Calculations on the point defect Co_B in zinc-blende BN (charge -1, spin 3/2, about Td symmetry) with PBEsol on HSE06 geometries yield a net spin on all the B atoms of 0.18 electrons, a net spin on all the Co atoms of 2.08 electrons and a net spin on all the N atoms of 0.73 electrons.
Calculations on the Cl_C–B_Si complex in 4H-SiC (4H polytype, charge +1, spin 1/2, on the hexagonal site of C and the quasi-cubic site of Si, about C1 symmetry) with PBEsol on HSE06 geometries yield a net spin on all the B atoms of 0.04 electrons, a net spin on all the C atoms of 0.28 electrons, a net spin on all the Cl atoms of 0.02 electrons and a net spin on all the Si atoms of 0.66 electrons.